Simulation summary

formula, space group, method, remark, result
HfTi3N4, "Cmmm, #65", r2SCAN+rVV10, -, adhesion energy per unit area on α-Al2O3(0001) calculated with r2SCAN+rVV10 2.07 J/m²
cubic LiBr(100)/tetragonal ThOS(001) heterojunction, -, r2SCAN+rVV10 with HSE06 band edges, -, valence band offset of the film with respect to the substrate -1.09 eV; conduction band offset of the film with respect to the substrate 3.20 eV
SnSe(100) (Pnma)/cubic Ge(111) heterojunction, -, r2SCAN+rVV10 with HSE06 band edges, -, valence band offset of the film with respect to the substrate -0.833 eV; conduction band offset of the film with respect to the substrate -0.521 eV
P-4m2 AlGaAs2(100) [zincblende (110)] on Fd-3m Si(100), -, r2SCAN+rVV10, -, shortest interfacial contact distance 2.31 Å
hexagonal AlN(11-20) covered by orthorhombic IrGe(011), -, r2SCAN+rVV10, this method failed a lab check: work of separation, W_sep 1.84 J/m²
monoclinic Ga2O3(100) covered by bcc Mo(110), -, r2SCAN+rVV10, this method failed a lab check: work of separation, W_sep 1.26 J/m²
"TiO2(110) (P42/mnm)/cubic MgSe2(110) heterojunction, fit 2", -, r2SCAN+rVV10 with HSE06 band edges, -, valence band offset of the film with respect to the substrate -1.94 eV; conduction band offset of the film with respect to the substrate -1.23 eV
Ti2PtBe, Pmmn, r2SCAN, -, ρ 8.69 g/cm3; cohesive energy 5.28 eV per atom; electronic DOS g(E_F) 0.60 per eV per atom
Pm-3m TbHg(110) on F-43m AlP(110), -, r2SCAN+rVV10 with HSE06 band edges, this method failed a lab check: a barrier's change between two metals on one substrate; 4f levels left out, electron injection barrier 0.442 eV; hole injection barrier 1.82 eV
TiS2/1L-α-In2Se3 (tetrahedral In down) junction, -, r2SCAN+rVV10 with HSE06 band edges, "this method failed a lab check: a barrier's change between two contacts, against spectra", electron injection barrier 1.32 eV; hole injection barrier 0.221 eV
Cd3GeO5, "P4/nmm, #129", r2SCAN, -, V/N 13.6 Å³ per atom
"cubic ZnS(110) covered by tetragonal NbP(103), fit 2", -, r2SCAN+rVV10, -, shortest interfacial contact distance 2.16 Å; interface dipole barrier 0.00791 eV
Fm-3m CaF2(110) on Pnma LaGaO3(001), -, r2SCAN+rVV10, -, W_sep 1.13 J/m²; shortest interfacial contact distance 2.10 Å; interface dipole barrier -2.17 eV
4H SiC(11-20) covered by monoclinic Nb2O5(100), -, r2SCAN+rVV10, -, W_sep 2.43 J/m²; shortest interfacial contact distance 1.67 Å; interface dipole barrier 0.188 eV
"R-3m Pt3Te4(0001) on Fm-3m KH(110), fit 2", -, r2SCAN+rVV10 with HSE06 band edges, this method failed a lab check: a barrier's change between two metals on one substrate, electron injection barrier 3.48 eV; hole injection barrier 1.03 eV
tetragonal HfO2(100) covered by cubic Dy2O3(110), -, r2SCAN+rVV10, -, W_sep 3.25 J/m²; shortest interfacial contact distance 2.08 Å; interface dipole barrier -1.21 eV